Simulation summary

Within rVV10, CuH4VO4 (P-1) (remark: doubtful) is found to have a lattice constant b of 5.262 Å and a lattice constant c of 6.438 Å.